Calculated properties

SnMoSb (Fddd, no. 70) / r²SCAN / reflectance (450 nm) 49 % / reflectance (550 nm) 47 % / reflectance (633 nm) 45 % / reflectance (650 nm) 45 %